According to PBEsol on r²SCAN+rVV10 geometries, BaTiO₃ (perovskite, 8 f.u. cell, 2 Ca in place of Ba, 2 Zr in place of Ti) (one quasi-random cell, stress-free, space group Cm, pseudocubic axes a ≤ b ≤ c) (remark: not checked against measurements; its symmetry isn't settled) has a mean Z*_aa(O) of -2.98 e, an average Z*_bb(O) of -2.98 e and a mean cc component of the Born effective charge tensor of O of -2.71 e. According to PBEsol on r²SCAN+rVV10 geometries, perovskite BaTiO3 with 1 Sr for Ba and 1 Hf for Ti in 8 formula units (one quasi-random cell, stress-free, space group R3m, pseudocubic axes a ≤ b ≤ c) (remark: not checked against measurements) has a mean Z*_aa(O) of -2.97 e, an average Z*_bb(O) of -2.97 e and a mean cc component of the Born effective charge tensor of O of -2.97 e.